Simulation summary

Within VASP (LDA), {Y12}[Al8](Al12)O48:Ce is found to have a luminescence energy of 2.376 eV and a vibrational linewidth at 300 K of 225 meV.
Ce-doped {Lu6Ca4Y2}[Al4Hf4](Al12)O48 was studied in ΔSCF with PBEsol, where its luminescence energy equals 2.630 eV.
Within ΔSCF with PBEsol, Ce-doped {Lu12}[Al4Ga4](Al8Ga4)O48 is found to have a luminescence energy of 2.635 eV.
Ce-doped {Tb7Lu5}[Sc6Mg2](Al10Si2)O48 was studied in ΔSCF with PBEsol, where its luminescence energy equals 2.437 eV.